DFT results

| crystal | space group | case | theory | result | observed |
|---|---|---|---|---|---|
| Rb2MnF5 | P4/mmm | - | HSE06 with independent particles | Abbe number on HSE06's bands 62.9; electronic permittivity by independent particles on HSE06's bands 2.05; absorption coefficient at 193 nm on HSE06's bands 1.48 per μm | - |
| monoclinic Ge2SiSb3 | C2/m, No. 12 | - | r²SCAN+D4 | calculated band gap 0.36 eV | - |
| tetragonal BaBiSe2F | P4/nmm, No. 129 | start: HSE06 | G0W0 from HSE06 with spin-orbit coupling | margin of the class by G0W0 3.62 eV; inversion energy by G0W0 (negative if inverted) 3.62 eV | - |
| tetragonal scheelite bismuth orthovanadate | - | - | r²SCANh | energy of formation -2.10 eV/atom | - |
| hcp Mg | P63/mmc | - | DFT (r2SCAN) | bulk modulus 40 GPa | bulk modulus 36.9 GPa |
| rhombohedral Mg3Ge9B36C | R3m, No. 160 | - | TASK | calculated band gap 1.92 eV | - |
| GaVO4 | Cmcm | - | r²SCAN+U | energy of formation -2.26 eV/atom | - |
| Heusler Co2NbAl | Fm-3m, No. 225 | - | DFT (r2SCAN) | width of the hyperbolic range of photon energy 0.00 eV; chroma C* 7; lightness L* 80; redness a* -3; yellowness b* -6; least plasma energy over polarisations 3.04 eV | - |
| Sr3Pd2P3 | P-62m | (20-21) surface | DFT (r2SCAN) | surface energy 0.86 J/m2 | - |
| tetragonal Ag2MgSiSe4 | I-42m, No. 121 | - | r²SCAN's bands fitted to HSE06's (with spin-orbit coupling) | band gap of the bands used, in HSE06 with spin-orbit coupling 1.77 eV | - |
| trigonal CdSb2O6 | P-31m, No. 162 | - | DFT (r2SCAN) | volume 12.8 Å³/atom | - |
| InSb3Se6 | P21/m | - | hybrid DFT (HSE06) | calculated band gap 0.65 eV | - |
| orthorhombic Zr3Mn4Ge4 | Immm, No. 71 | - | DFT (r2SCAN) | shear modulus 76 GPa; Young's modulus 185 GPa | - |
| rhombohedral Ca3SnSe4 | R-3m, No. 166 | temperature: 600, bands: hse06, carriers: holes, doping: 19 | AMSET without the carriers' screening of phonons (r²SCAN's bands fitted to HSE06's, with spin-orbit coupling) | Seebeck coefficient with 10¹⁹ holes per cm³ at 600 K by AMSET 377 μV/K; peak power factor with holes at 600 K by AMSET 2.0 μW/(cm K²); peak power factor with holes at 600 K by AMSET along the best axis 3.6 μW/(cm K²); ratio of the best axis's peak power factor with holes at 600 K by AMSET to the worst axis's at that doping 96.9; peak figure of merit with holes at 600 K for an assumed lattice 0.11 | - |
| (111)-oriented tetragonal Fe6CoSi surface | P4/mmm, No. 123 | - | DFT (r2SCAN) | work function 4.17 eV | - |
| (10-11)-oriented hexagonal SrLa4Si3O13 surface | P63, No. 173 | - | DFT (r2SCAN) | surface energy 1.20 J/m2 | - |